| compound | symmetry | system | method | remark | result |
|---|---|---|---|---|---|
| NaBaAgGeS4 | I-4 | on the lattice of NaBaAgSnS4 | GGA-PBEsol | - | elastic constant C13 21.96 GPa; elastic constant C33 44.69 GPa; elastic constant C44 15.16 GPa; Poisson's ratio (Hill average) 0.308; longitudinal speed of sound in a polycrystal 3.678 km/s; transverse speed of sound in a polycrystal 1.936 km/s |
| ZrIr2Pd | P4/mmm | - | vdW-DF-cx | - | elastic constant C13 202.8 GPa; elastic constant C33 364.2 GPa; elastic constant C44 168.3 GPa; Poisson's ratio (Hill average) 0.280; longitudinal speed of sound in a polycrystal 5.288 km/s; transverse speed of sound in a polycrystal 2.921 km/s |
| Sc2MnIr2NiAl2 | P-4m2 | - | r²SCAN | doubtful | elastic constant C13 137.6 GPa; elastic constant C33 184.6 GPa; elastic constant C44 101.3 GPa; largest spin moment on one atom 3.777 μB; Poisson's ratio (Hill average) 0.323; longitudinal speed of sound in a polycrystal 5.095 km/s |
| LiLaSe2 | R-3m | - | AM05 | - | elastic constant C13 23.06 GPa; elastic constant C33 51.83 GPa; elastic constant C44 20.98 GPa; Poisson's ratio (Hill average) 0.251; longitudinal speed of sound in a polycrystal 3.781 km/s; transverse speed of sound in a polycrystal 2.182 km/s |